{"compound": "La3Mg2Zn7", "space_group": "R-3m", "method": "r²SCAN", "La 5d orbital occupancy per atom": 3.0, "La 5d-band center vs. EF (occupied states) [eV]": -1.71, "La 4f orbital occupancy per atom": 0.2, "La 4f-band center vs. EF (occupied states) [eV]": -1.04, "Zn 3d orbital occupancy per atom": 10, "Zn 3d-band center vs. EF (occupied states) [eV]": -7.22}
{"compound": "Sc2S", "space_group": "P4/nmm", "method": "r²SCAN", "volume dependence of the magnetic moment, ∂ln m/∂ln V": 1.03, "bulk modulus [GPa]": 76.8}
{"compound": "Pd4CuAl5", "space_group": "P4/mmm", "method": "r²SCAN", "reflectance trough wavelength [nm]": 550, "minimum reflectance of the dip [%]": 37}
{"compound": "Bi2MnF11", "space_group": "C2/c", "method": "r2SCAN+U", "Bi 6s orbital occupancy per atom": 1.7, "Bi 6s-band center vs. EF (occupied states) [eV]": -7.30, "Bi 6p orbital occupancy per atom": 0.9, "Bi 6p-band center vs. EF (occupied states) [eV]": -4.51, "Mn 3d orbital occupancy per atom": 4.6, "Mn 3d-band center vs. EF (occupied states) [eV]": -3.83}
{"compound": "Fe5NiPt4", "space_group": "Pmmm", "method": "HSE06", "calculated energy gap [eV]": 0.00}
{"compound": "C13H14N2O3", "space_group": "P-1", "method": "HSE06", "calculated minimum vertical gap between the valence and conduction bands [eV]": 3.11, "bandgap calculated with spin–orbit coupling (SOC) [eV]": 3.11}
{"compound": "MgNi7Sb2", "space_group": "I4/mmm", "method": "r²SCAN", "abs(CQ) for Sb [MHz]": 125, "position of the highest-frequency peak in the antimony NQR spectrum [MHz]": 37.4}
{"compound": "Zr3Rh4Si4", "space_group": "Immm", "method": "r²SCAN", "remark": "metallic, and in good metals electrons carry most of the heat", "B/G": 2.06, "compressional wave velocity [km s⁻¹]": 6.51, "transverse sound velocity [km s⁻¹]": 3.53, "mean sound velocity vm [km s⁻¹]": 3.94, "Debye temperature [K]": 469, "amorphous limit of the lattice thermal conductivity [W/m-K]": 1.2}